Task: estimate the PBEsol result for monoclinic PbZnSr₂Te₄ (No. 10).
Answer: bulk modulus 42 GPa